Simulation summary

PBEsol on r2SCAN+rVV10 geometries gives a freestanding ZrO₂ membrane with (100) faces and 6 cation layers, derived from the polar oIII polymorph (Pca2_1) (polar axis: c, adsorbed HCl: 1 per face, cell area: 26 Å²) (remark: not checked against measurements; sensitive to the arrangement of H) a magnitude of the difference between its faces' vacuum levels of 0.00 eV.
LDA on r2SCAN+rVV10 geometries predicts that an M-phase (P21/c) HfO₂ (001) film with 6 layers of metal ions and vacuum on both sides (1 HF adsorbed on each surface per 26 Å² cell) (remark: not checked against measurements; sensitive to the arrangement of H) has a magnitude of the difference between its faces' vacuum levels of 0.00 eV.
LDA on r2SCAN+rVV10 geometries predicts that a freestanding Ga₂O₃ membrane with (100) faces and 6 cation layers, taken from the β polymorph (C2/m) (Miller indices referred to a 12.2 × 3.0 × 5.8 Å cell, 2×1 surface cell, 4 HF adsorbed per 35 Å² cell on each surface) (remark: not checked against measurements; some molecules are loosely bound and turn easily; sensitive to the arrangement of H) has a magnitude of the difference between its faces' vacuum levels of 0.00 eV.
PBEsol on r2SCAN+rVV10 geometries gives an M-phase (P21/c) Hf₀.₅Zr₀.₅O₂ (1̄01) film with 8 layers of metal ions and vacuum on both sides (alternating Hf/Zr layers, coverage of 1 HCl per 35 Å² surface cell on each side) (remark: not checked against measurements; sensitive to the arrangement of H) a magnitude of the difference between its faces' vacuum levels of 0.00 eV.
r2SCAN on r2SCAN+rVV10 geometries predicts that a free-standing (10-10) film of 12 cation layers cut from α (corundum, R-3c) Al2O3 (indexed on a 4.8 × 4.8 × 13.0 Å cell, with 2 H2O taken up on each face per 62 Å² cell) (remark: not checked against measurements; sensitive to the arrangement of H) has a magnitude of the difference between its faces' vacuum levels of 0.00 eV.
r2SCAN+rVV10 gives an unsupported w-AlN(112̄0) film (P6_3mc, 10 cation layers) (1 H₂O adsorbed on each surface per 27 Å² cell) (remark: not checked against measurements; sensitive to the arrangement of H) a magnitude of the difference between its faces' vacuum levels of 0.00 eV and a change in ionisation energy from the bare film (from the bulk band edge, mean of both faces) of 0.15 eV.
r2SCAN on r2SCAN+rVV10 geometries predicts that a freestanding (100)-oriented rutile TiO₂ (P42/mnm) film 6 cation layers thick ((2×2) surface cell of 54 Å², 1 H₂O adsorbed per side) (remark: not checked against measurements; sensitive to the arrangement of H) has a magnitude of the difference between its faces' vacuum levels of 0.01 eV.
LDA on r2SCAN+rVV10 geometries predicts that a free-standing (10-10) film of 6 cation layers cut from wurtzite (P63mc) ZnO (2×1 cell, with 1 NH3 taken up on each face per 34 Å² cell) (remark: not checked against measurements; sensitive to the arrangement of H) has a magnitude of the difference between its faces' vacuum levels of 0.02 eV.
LDA on r2SCAN+rVV10 geometries gives an unsupported w-GaN(112̄0) film (P6_3mc, 10 cation layers) (1 HF adsorbed on each surface per 29 Å² cell) (remark: not checked against measurements; sensitive to the arrangement of H) a magnitude of the difference between its faces' vacuum levels of 0.00 eV.
r2SCAN+rVV10 gives an unsupported 6-cation-layer slab model of the (100) surface of cubic fluorite CeO₂ (Fm-3m) (4 H₂O adsorbed on each surface per 29 Å² cell) (remark: not checked against measurements; some molecules are loosely bound and turn easily; sensitive to the arrangement of H) a magnitude of the difference between its faces' vacuum levels of 0.00 eV and a change in ionisation energy from the bare film (from the bulk band edge, mean of both faces) of -0.26 eV.
PBEsol on r2SCAN+rVV10 geometries gives a free-standing (01-11) film of 6 cation layers cut from hexagonal (P-3m1) La2O3 (Miller indices referred to a 3.9 × 3.9 × 6.1 Å cell, 2×1 surface cell, 1 H₂O adsorbed per 55 Å² cell on each surface) (remark: not checked against measurements; sensitive to the arrangement of H) a magnitude of the difference between its faces' vacuum levels of 0.00 eV.